Computed values

magnesium beryllium telluride (MgBe₂Te₃) [Cc] by PET-OMAD-S (machine-learned potential) -> bulk modulus K 48 GPa
HfAg2Zn [Fm-3m] by MACE-MPA-0 (machine-learned potential) -> bulk modulus K 107 GPa
TaPdTe₃S [P3m1] by rVV10 -> bulk modulus K 40 GPa
CsCaCO₃F [P6̄m2] by GGA-PBEsol -> bulk modulus K 53 GPa
vanadium molybdenum nitride (V₂MoN₃) [R32] by GGA-PBEsol -> bulk modulus K 369 GPa
TiAgAl₅ intermetallic [P4/mmm] by SevenNet-0 (machine-learned potential) -> bulk modulus K 93 GPa
Ba2OPo [P4/nmm] by HSE -> bulk modulus K 35 GPa
RbIrS2 [R3m] by GGA-PBEsol -> bulk modulus K 77 GPa